{"formula": "cubic Y2O3", "sg": "Ia-3", "case": "complex formed by a nitrogen-for-oxygen substitution and an yttrium-site vacancy (N(O)–V(Y)), charge 0, C1 symmetry", "xc": "HSE06 at r2SCAN's lattice", "N–O bond length at the defect [Å]": 1.248}
{"formula": "anatase TiO2", "case": "complex formed by an aluminum-for-titanium substitution and a nitrogen-for-oxygen substitution (Al(Ti)–N(O)), charge +1, C1 but nearly Cs symmetry", "xc": "PBEsol at r2SCAN's lattice", "N–O bond length at the defect [Å]": 1.327, "average distance between the defect Al atom and 2 neighboring O atoms [Å]": 1.788}